First-principles data

Calculations on Mg2SeTe in R-3m (-2.4% biaxial strain in the (0001) plane) with WC yield a volume of 23 Å³ per atom.